gaseous Hf(cyclo[NSiH2NHSiH2])I3 was studied in ωB97X-D3(BJ), where its dipole moment μ equals 3.25 D.

gaseous Ru(C7H4BrO2)(acac)2 (C7H4BrO2 has SMILES O=c1ccc(Br)ccc1[O-]) (from the crystal with space group P21, 2 formula units per primitive cell) was studied in rev-vdW-DF2, where its dipole moment μ equals 3.54 D and its average Ru–O bond length equals 2.003 Å.

Within ωB97M-V without VV10//ωB97X-D3(BJ), gaseous SnF4 (name: tin tetrafluoride) is found to have a μ of 0.01 D.

gaseous Zr(NH2)3(NMe2) was studied in PBE0-D3(BJ), where its electric dipole moment equals 0.34 D, its HOMO level equals -6.16 eV, its theoretical HOMO–LUMO gap equals 5.76 eV, its ZPVE equals 404.8 kJ/mol, its S°(298 K) equals 468 J/(mol K) and its strongest IR band position (harmonic) equals 611 cm-1.

gaseous Si(CH3)2(N(CH3)2)(OCHO) was studied in ωB97X-D3(BJ), where its dipole moment μ equals 1.79 D.

Within PBE0-D3(BJ), gaseous Ir(CH2CHCHCH2)Cp is found to have a dipole moment μ of 1.32 D, a HOMO energy of -5.71 eV, a theoretical HOMO-LUMO gap of 5.54 eV, a zero-point vibrational energy of 455.9 kJ/mol and a S°(298 K) of 388 J/(mol K).

Within PBE0-D3(BJ), gaseous Zn(NH2)2 is found to have an electric dipole moment of 1.20 D, a HOMO level of -6.87 eV, a theoretical HOMO–LUMO gap of 6.18 eV, a ZPVE of 130.8 kJ/mol, a S°(298 K) of 301 J/(mol K) and a strongest IR band position (harmonic) of 404 cm-1.

Within ωB97X-D3(BJ), gaseous Si(NH2)3(OC(O)(CH3)) is found to have a dipole moment μ of 1.30 D.